Calculated properties

According to transition-state theory on RPBE with r2SCAN+rVV10's prefactor, a single Nb adatom on two layers of pseudomorphic Nb on W(110) (remark: not checked against measurements; functionals disagree on its spin; the added element's arrangement is assumed; only a scale, as the barrier is under 3 kT) has a site-to-site jump frequency per path along the easiest direction at 400 °C of 8.9e+10 s⁻¹. At the transition-state theory on r2SCAN+rVV10 level, a single W adatom on Cu(100) with 0.25 ML Sn substituted into the top layer (remark: not checked against measurements; the adatom is metastable, as it's lower once it enters or rearranges the surface; the added element's arrangement is assumed) shows a site-to-site jump frequency per path along the easiest direction at 25 °C of 2e+06 s⁻¹, a site-to-site jump frequency per path along the easiest direction at 100 °C of 3e+07 s⁻¹, a site-to-site jump frequency per path along the easiest direction at 250 °C of 6.8e+08 s⁻¹ and a site-to-site jump frequency per path along the easiest direction at 400 °C of 3.9e+09 s⁻¹. At the transition-state theory on PBEsol with r2SCAN+rVV10's prefactor level, a single Al adatom on Mo(110) (remark: the same calculation in r2SCAN+rVV10 missed its lab check on barriers) shows a site-to-site jump frequency per path along the easiest direction at 25 °C of 61000 s⁻¹, a site-to-site jump frequency per path along the easiest direction at 100 °C of 2.3e+06 s⁻¹, a site-to-site jump frequency per path along the easiest direction at 250 °C of 1.4e+08 s⁻¹ and a site-to-site jump frequency per path along the easiest direction at 400 °C of 1.4e+09 s⁻¹. At the transition-state theory on PBEsol with r2SCAN+rVV10's prefactor level, a single Cu adatom on a 1-ML pseudomorphic Ir overlayer on Ru(0001) (remark: not checked against measurements; the added element's arrangement is assumed) shows a site-to-site jump frequency per path along the easiest direction at 25 °C of 1.1e+10 s⁻¹, a site-to-site jump frequency per path along the easiest direction at 100 °C of 3.1e+10 s⁻¹ and a site-to-site jump frequency per path along the easiest direction at 250 °C of 1e+11 s⁻¹. At the transition-state theory on r2SCAN+rVV10 level, a single Cu adatom on Ta(110) with 0.25 ML Ir substituted into the top layer (remark: not checked against measurements; the added element's arrangement is assumed) shows a site-to-site jump frequency per path along the easiest direction at 25 °C of 2600 s⁻¹, a site-to-site jump frequency per path along the easiest direction at 100 °C of 160000 s⁻¹, a site-to-site jump frequency per path along the easiest direction at 250 °C of 1.7e+07 s⁻¹ and a site-to-site jump frequency per path along the easiest direction at 400 °C of 2.3e+08 s⁻¹.